DFT results

We ran PBE on bismuth(III) chloride [No. 221] (+2% biaxial strain in the (001) plane, other dimensions held) and found that its E_strain is 8.510 meV per atom and its avg. in-plane stress (+ = tension) is 1.635 GPa.
When Sn2SeTe [P4/mmm] (+2.25% biaxial strain in the (100) plane, other dimensions held) is calculated with LDA, the calculated band gap Eg is 0.00 eV.
We ran PBE+D3(BJ) on In3GaTe4 [P3m1] and found that its volume per atom is 33.7 A^3/atom.
We ran r2SCAN+D3(BJ) on TiSnS3Se [No. 156] and found that its volume per atom is 21.9 A^3/atom.
When TaNbN2 [Pmma] (-1% uniaxial strain along [010]) is calculated with PET-OMat-S (machine-learned potential), the E_strain is 1.547 meV per atom and the uniaxial tensile stress (negative in compression) is -4.549 GPa.
We ran rev-vdW-DF2 on Si5CGe4 [No. 160] (+2% uniaxial strain along [1-100]) and found that its N(E) within ~0.2 eV of EF is 0.049 states/eV per atom.
We ran PET-MAD-S 1.6 (machine-learned potential) on PbCd2F6 [No. 139] (+3% biaxial strain in the (001) plane) and found that its volume per atom is 14.8 A^3/atom.
We ran PBE on Ga6N5P [No. 8] and found that its unit cell dimension a is 12.34 angstrom, its b is 3.331 angstrom, its unit-cell parameter c is 7.940 angstrom, its crystal density is 5.491 g/cm^3, its average nearest-neighbor distance is 2.005 angstrom and its conventional unit cell angle β is 105.7 degrees.
When In6P5As [No. 21] (-1.6% biaxial strain in the (001) plane) is calculated with PBE (remark: without LO-TO splitting), the ω_max(Γ) is 321 cm^-1.
When CuAu-ordered InGaP2 is calculated with WC, the calculated band gap Eg is 0.88 eV. When Ga0.5In0.5P (alloy, F-43m) is measured, the band gap is 1.98 eV.
We ran HSE03 on BaSrPt2O6 [No. 187] (at 7.5 GPa) and found that its calculated lowest direct band-gap energy E_dir is 3.528 eV.
When PtSTe [No. 8] is calculated with LDA, the N(E) within ~0.4 eV of EF is 0.305 states/eV per atom.
When MnS [Cmc21] is calculated with PBEsol (remark: doubtful), the CBM effective mass is 1.28 m0.
When Ga5P2As2Sb [No. 119] is calculated with PBEsol, the softest optical mode frequency at q = 0 (negative if unstable) is 50.91 cm^-1.
We ran PBE on AuCuCl2 [No. 156] and found that its softest optical mode frequency at q = 0 (negative if unstable) is -55.67 cm^-1.
We ran PET-OMat-S (machine-learned potential) on lithium metahafnate [No. 12] and found that its volume per atom is 10.3 A^3/atom.
We ran PBE on Co2IrAg [No. 25] and found that its N(E) within ~0.2 eV of EF is 1.035 states/eV per atom, its ⟨vF⟩ is 2.575 10⁵ m/s, its spin polarization ratio near the Fermi energy is -38.15 % and its largest local spin magnetic moment μ_spin is 1.850 Bohr magnetons.
We ran SevenNet-0 (machine-learned potential) on Ba2ZrTiO6 [No. 123] and found that its volume per atom is 14.3 A^3/atom.
When Li4Ti2SiGeO10 [No. 115] is calculated with MACE-MPA-0 (machine-learned potential), the volume per atom is 10.9 A^3/atom.
We ran r2SCAN on HfZr2N3 [No. 164] (+1% uniaxial strain along [11-20]) and found that its N(E) within ~0.4 eV of EF is 0.248 states/eV per atom, its E_strain is 1.661 meV per atom and its uniaxial tensile stress (negative in compression) is 4.523 GPa.
When In3GaSe3S [P3m1] (-1.5% biaxial strain in the (0001) plane) is calculated with LDA, the volume per atom is 25.9 A^3/atom.
We ran PBE on a nanosheet of HfTiAs2Br2 (+2% biaxial strain in its plane) and found that its E_strain is 5.522 meV per atom and its mean in-plane 2D stress (positive = tensile) is 1.173 N/m.
When a nanosheet of iron monoselenide (-1% biaxial strain in its plane) is calculated with PBEsol (remark: doubtful; without LO-TO splitting), the ω_max(Γ) is 355 cm^-1.
We ran PBE on ZnSiN2 [R3m] (-3% biaxial strain in the (0001) plane, other dimensions held) (remark: doubtful) and found that its ε(0) is 10.2.